| Formula | Symmetry | System | Functional | Remark | Result | measured |
|---|---|---|---|---|---|---|
| tetragonal K$_2$TiSnO$_6$ | #99 | As incorporated on the Sn sublattice, 1 of 4 replaced | DFT-HSE06 | doubtful: the cell isn't fully relaxed | density of states within about 0.4 eV of the Fermi level 0.135 states/eV per atom; spin polarisation near the Fermi level -75.92 %; net spin moment of the cell 7 μB; largest spin moment on one atom 0.570 μB | - |
| tetragonal TiAg$_2$Ga | #123 | - | DFT-r2SCAN | - | density of states within about 0.4 eV of the Fermi level 0.513 states/eV per atom; spin polarisation near the Fermi level 7.92 %; largest spin moment on one atom 1.038 μB | - |
| tetragonal Ba$_2$PtZn$_3$Ga$_4$ | #115 | Ag incorporated on the Pt sublattice, 1 of 4 replaced | HSE12s | - | density of states within about 0.4 eV of the Fermi level 0.441 states/eV per atom | - |
| monoclinic CaSe$_2$O$_5$ | #15 | (001) surface, d$_{slab}$ = 8.0 Å | DFT-HSE06 | - | theoretical smallest direct gap 5.200 eV | - |
| AgBC4N4 | P-43m | - | HSEsol | - | theoretical widest gap near the Fermi level 5.992 eV; theoretical gap between filled and empty levels 5.992 eV | - |
| trigonal Pt$_2$Si | #157 | Al incorporated on the Pt sublattice (11-fold site), 1 of 18 replaced | PET-OMat-S (machine-learned potential) | doubtful: the cell's symmetry or starting geometry may have kept it from a lower structure | substitution energy -0.15 eV | - |
| trigonal Hf$_3$ZrS$_6$Se$_2$ | #156 | neutral missing S atom (site 3 of 6), 48-atom host supercell | r²SCAN+D3(BJ) | doubtful: the moment doesn't fit the electron count, so bands are partly filled on this k-mesh | net spin moment of the cell 1.672 μB; largest spin moment on one atom 0.171 μB | - |
| Ag3CuAl3 | I4mm | (110) surface, 4.2 Å film | vdW-DF-cx | - | work function 4.08 eV | - |
| trigonal Mo$_2$SnS$_6$ | #156 | - | DFT-HSE06 | - | theoretical widest gap near the Fermi level 0.603 eV; theoretical gap between filled and empty levels 0.603 eV | - |
| hexagonal Pd$_6$InSb | #187 | Zn incorporated on the In sublattice, 1 of 6 replaced | DFT-PBEsol | - | substitution energy 0.48 eV | - |
| wurtzite BeO | P63mc | P substituting for O, 1 in 36 | DFT-PBEsol | - | theoretical widest gap near the Fermi level 4.325 eV; theoretical gap between filled and empty levels 0.000 eV | undoped BeO (wurtzite, P63mc): band gap 10.5 eV (approximate value) |
| rhombohedral Pt$_2$PdSi$_4$ | #166 | Au incorporated on the Pt sublattice, 1 of 8 replaced | DFT-r2SCAN | - | lattice constant a 3.871 Å; lattice constant c 25.96 Å; mean distance from the doped site to its 8 nearest neighbours 2.572 Å; change in volume per atom 0.806 % | - |
| tetragonal CaPtPdGa$_2$ | #129 | neutral missing Ga atom (5-fold site), 30-atom host supercell | DFT-r2SCAN | - | density of states within about 0.4 eV of the Fermi level 0.409 states/eV per atom | - |
| orthorhombic V$_5$Si | #65 | - | DFT-HSE06 | - | theoretical band gap 0.00 eV | - |
| tetragonal Cu$_2$InBi$_2$Se$_2$O$_4$ | #139 | Sn incorporated on the In sublattice, 1 of 4 replaced | vdW-DF3-opt1 | doubtful: it includes the strain energy of another functional's geometry | substitution energy 0.17 eV | - |
| monoclinic NbMo$_3$S$_7$Se | #8 | neutral missing Mo atom (next to 6 S), 24-atom host supercell | GFN1-xTB (tight binding) | doubtful: the cell, or its vacuum, may be too small for this result | density of states within about 0.4 eV of the Fermi level 0.283 states/eV per atom | - |